cubic TiSrO3, bromine-on-oxygen substitution; HSE06 hybrid DFT; closest bromine–titanium distance, charge state +1: 2.38 Å; Br off-site displacement, q = +1: 0.35 Å
ordered PbZr0.5Ti0.5O3 in R3m, bromine-on-oxygen substitution, on the 9b site with 1 Ti + 1 Zr neighbours at a mean 2.05 Å; HSE06 hybrid DFT (remark: this charge state isn't settled); closest bromine–titanium distance, charge state +1: 2.44 Å; Br off-site displacement, q = +1: 0.35 Å; closest bromine–titanium distance, charge state 0: 2.40 Å; Br off-site displacement, q = 0: 0.36 Å